With r2SCAN, we obtain for Y$_2$MnCo$_2$ [Immm] a magnetic moment of 0.00 μB/atom.

Calculations on Li$_2$CuSb [F-43m] with HSEsol yield a calculated energy band gap of 0.95 eV.

Calculations on magnesium ferrite [R3m] with HSE06 yield a bandgap calculated with the HSE06 hybrid functional of 2.55 eV.

With r2SCAN, we obtain for Cs2HgMnCl6 [Fm-3m] a ρ of 4.31 g cm⁻³, a signed distance to the hull of all other phases (positive above) of 13 meV per atom and a cohesive energy of 2.97 eV/atom.

With r2SCAN+rVV10, we obtain for AgBiF$_7$ [Imma] a ρ of 4.88 g cm⁻³, a signed distance to the hull of all other phases (positive above) of 17 meV per atom and a cohesive energy of 3.10 eV/atom.

With r2SCAN, we obtain for ZnTc₂O₆ [P4₂/mnm] a ρ of 6.10 g cm⁻³ and a cohesive energy of 5.02 eV/atom.

Calculations on CsVCl$_2$F [C2/m] with r2SCAN+rVV10 yield an average volume per atom of 24.1 Å^3/atom.

With r2SCAN, we obtain for TaGeAs [P4/nmm] a magnetic moment of 0.00 μB/atom.

With r2SCAN, we obtain for W₂TeSeS₂ [Pmn2₁, no. 31] a formation energy per atom of -0.59 eV/atom.

Calculations on EuMgMo2N4 [P-3m1] with r2SCAN (remark: the magnetic order is undecided) yield a largest atomic magnetic moment of 6.59 Bohr magnetons, a magnetisation μ$_{0M}$ of 0.94 T, an absolute spin polarisation at the Fermi level of 84 % and a magnetic energy difference ΔE = E$_{other}$ − E$_{FM}$ (lowest-energy other order) of 0.0 meV per magnetic atom.

Calculations on U$_2$Mn$_3$FeGe$_4$ [C2] with r2SCAN yield a magnetic moment of 0.00 μB/atom.

Calculations on Nb$_2$Bi [I4/mmm] with PBE yield a calculated energy band gap of 0.00 eV.